Simulation summary

1. CuPd₂Zn (P4mm, #99): PET-MAD-S 1.6 (machine-learned potential) (remark: doubtful: it relaxed to a cell whose proportions differ from the given one's by over 8%) lowest zone-center optical phonon frequency (negative if imaginary) 124.4 cm^-1